DFT results

With PET-OMat-S (machine-learned potential), we obtain for Ca2V2S3O3 (Fmm2) (remark: not the ground state; doubtful: it relaxed to a cell whose proportions differ from the given one's by over 8%) a frequency of the lowest Γ-point optical mode (negative values denote imaginary frequencies) of -87.05 1/cm.